Ga2SeS, two-dimensional crystal, biaxial in-plane strain ε = -1%; LDA; mean distance to the nearest neighbour: 2.361 Å; height between the outermost atoms: 4.678 Å; shortest distance from Ga to its first shell of neighbours: 2.321 Å; longest distance from Ga to its first shell of neighbours: 2.402 Å
BaBr2 in Pnma, on the lattice of BaI2; GGA-PBE; mean distance to the nearest neighbour: 3.337 Å; mean distance from the Br site to its first shell of neighbours: 3.454 Å
W3ReSe8 in P-6m2, +1.6% uniaxial strain along [11-20], other dimensions held; PBE+D3(BJ); mean distance to the nearest neighbour: 2.529 Å; shortest distance from Se to its first shell of neighbours: 2.518 Å; longest distance from Se to its first shell of neighbours: 2.543 Å
rhombohedral MgCdSe2 in R3m, +1% (10-10) biaxial strain, out-of-plane dimension fixed; GGA-PBE; mean distance to the nearest neighbour: 2.636 Å; shortest distance from Se to its first shell of neighbours: 2.619 Å; longest distance from Se to its first shell of neighbours: 2.698 Å
rhombohedral HfTa2Nb2C5 in R-3m, -4.5% (0001) biaxial strain, out-of-plane dimension fixed; GGA-PBE; mean distance to the nearest neighbour: 2.180 Å; shortest distance from Hf to its first shell of neighbours: 2.225 Å; longest distance from Hf to its first shell of neighbours: 2.225 Å
orthorhombic CoNiGeSi in Pmn2_1, -3.6% (001) biaxial strain, out-of-plane dimension fixed; GGA-PBE; mean distance to the nearest neighbour: 2.258 Å; shortest distance from Co to its first shell of neighbours: 2.289 Å
K2NaInAs2 in Ibam, on the lattice of K2NaGaAs2; GGA-PBE; mean distance to the nearest neighbour: 2.968 Å; mean distance from the In site to its 4 nearest neighbours: 2.736 Å
orthorhombic In2GaSb3 in Imm2, ε = -4.5% along [010], all other strain components zero; r²SCAN; mean distance to the nearest neighbour: 2.676 Å; shortest distance from In to its first shell of neighbours: 2.781 Å; longest distance from In to its first shell of neighbours: 2.793 Å
orthorhombic WMo3Se8 in Pmm2, ε = +2.25% along [100], all other strain components zero; rev-vdW-DF2; mean distance to the nearest neighbour: 2.539 Å; shortest distance from Mo to its first shell of neighbours: 2.538 Å; longest distance from Mo to its first shell of neighbours: 2.554 Å
ZnTe in F-43m, +1.5% biaxial strain in the (110) plane, other dimensions held; GGA-PBEsol; mean distance to the nearest neighbour: 2.648 Å; shortest distance from Zn to its first shell of neighbours: 2.648 Å; longest distance from Zn to its first shell of neighbours: 2.658 Å
hexagonal BaVS3 in P6_3/mmc, lattice parameters set to BaHfS3 values; GGA-PBE; mean distance to the nearest neighbour: 2.636 Å; mean distance from the V site to its 6 nearest neighbours: 2.430 Å
monoclinic Co4HfZrSi4 in C2/m, +2% (010) biaxial strain, out-of-plane dimension fixed; r²SCAN; mean distance to the nearest neighbour: 2.374 Å; shortest distance from Zr to its first shell of neighbours: 2.908 Å; longest distance from Zr to its first shell of neighbours: 3.107 Å
rhombohedral CrRuCN in R3m, lattice parameters set to CrMoCN values; GGA-PBE; mean distance to the nearest neighbour: 1.988 Å; mean distance from the Ru site to its 6 nearest neighbours: 2.199 Å
Mo2SeTe3, two-dimensional crystal; GGA-PBEsol; mean distance to the nearest neighbour: 2.613 Å; height between the outermost atoms: 3.684 Å; lattice constant a: 3.434 Å; lattice constant b: 5.941 Å; mean distance from the Mo site to its 6 nearest neighbours: 2.660 Å
Pb4SnSe4Te in R3m, -2.25% biaxial strain in the (0001) plane, other dimensions held; rev-vdW-DF2; mean distance to the nearest neighbour: 3.034 Å; shortest distance from Pb to its first shell of neighbours: 3.035 Å; longest distance from Pb to its first shell of neighbours: 3.187 Å
orthorhombic Pt3Cd3In2 in Pmm2, ε = -1.5% along [010], all other strain components zero; GGA-PBE; mean distance to the nearest neighbour: 2.851 Å; shortest distance from Cd to its first shell of neighbours: 2.872 Å; longest distance from Cd to its first shell of neighbours: 3.166 Å
elpasolite Cs2KScCl6 in Fm-3m, lattice parameters set to Cs2KHoCl6 values; GGA-PBEsol; mean distance to the nearest neighbour: 2.831 Å; mean distance from the Sc site to its 6 nearest neighbours: 2.489 Å
tetragonal ThCu2Ge2 in I4/mmm, lattice parameters set to ThPt2Ge2 values; r²SCAN; mean distance to the nearest neighbour: 2.673 Å; mean distance from the Cu site to its 4 nearest neighbours: 2.514 Å
hexagonal LuH2Cl in P6/mmm, lattice parameters set to YH2Cl values; GGA-PBE; mean distance to the nearest neighbour: 2.327 Å; mean distance from the Lu site to its 6 nearest neighbours: 2.223 Å
orthorhombic AgCuHgI4 in P222, +2.4% (100) biaxial strain, out-of-plane dimension fixed; GGA-PBE; mean distance to the nearest neighbour: 2.721 Å; shortest distance from Cu to its first shell of neighbours: 2.650 Å; longest distance from Cu to its first shell of neighbours: 2.650 Å
tetragonal Hf3TiO8 in I-42m, ε = +2.4% along [110], all other strain components zero; r²SCAN; mean distance to the nearest neighbour: 1.980 Å; shortest distance from O to its first shell of neighbours: 1.852 Å; longest distance from O to its first shell of neighbours: 2.231 Å
trigonal In3GaTe4 in P3m1, lattice parameters set to In3GaSe4 values; PBE+D3(BJ); mean distance to the nearest neighbour: 2.666 Å; mean distance from the Te site to its 3 nearest neighbours: 2.728 Å
trigonal TiSnS2Se2 in P3m1, lattice parameters set to HfSnS2Se2 values; r²SCAN+D3(BJ); mean distance to the nearest neighbour: 2.569 Å; mean distance from the Ti site to its 6 nearest neighbours: 2.544 Å
TiTa3Co8 in P-4m2, -3% biaxial strain in the (001) plane, other dimensions held; GGA-PBEsol; mean distance to the nearest neighbour: 2.395 Å; shortest distance from Ti to its first shell of neighbours: 2.664 Å; longest distance from Ti to its first shell of neighbours: 2.782 Å
monoclinic ScAl6C2Te2 in Pm, lattice parameters set to ScRh6C2Te2 values; GGA-PBEsol; mean distance to the nearest neighbour: 2.181 Å; mean distance from the Al site to its first shell of neighbours: 2.196 Å
rhombohedral In2SeS in R3m, +2.25% (0001) biaxial strain, out-of-plane dimension fixed; PBE+D3(BJ); mean distance to the nearest neighbour: 2.622 Å; shortest distance from In to its first shell of neighbours: 2.580 Å; longest distance from In to its first shell of neighbours: 2.810 Å
HfTaS2Se2 in Pm, +3% biaxial strain in the (100) plane, other dimensions held; PBE+D3(BJ); mean distance to the nearest neighbour: 2.546 Å; shortest distance from Se to its first shell of neighbours: 2.612 Å; longest distance from Se to its first shell of neighbours: 2.690 Å
monoclinic In6PAs5 in Pm, +3% shear deformation between [001] and [100]; r²SCAN; mean distance to the nearest neighbour: 2.615 Å; shortest distance from As to its first shell of neighbours: 2.632 Å; longest distance from As to its first shell of neighbours: 2.665 Å
monoclinic NbTi3O8 in P2/m, +2% (010) biaxial strain, out-of-plane dimension fixed; r²SCAN; mean distance to the nearest neighbour: 1.987 Å; shortest distance from O to its first shell of neighbours: 1.948 Å; longest distance from O to its first shell of neighbours: 2.072 Å
hexagonal Sn2N2S in P6_3/mmc; GGA-PBE (remark: doubtful); mean distance to the nearest neighbour: 2.288 Å; mean distance from the Sn site to its 4 nearest neighbours: 2.202 Å
trigonal Ge2InSbTe5 in P3m1, ε = +1.6% along [1-100], all other strain components zero; r²SCAN+rVV10; mean distance to the nearest neighbour: 2.903 Å; shortest distance from In to its first shell of neighbours: 2.897 Å; longest distance from In to its first shell of neighbours: 3.158 Å
tetragonal TiNbRu2 in P4/mmm, lattice parameters set to TiMoRu2 values; GGA-PBEsol; mean distance to the nearest neighbour: 2.619 Å; mean distance from the Nb site to its 14 nearest neighbours: 2.867 Å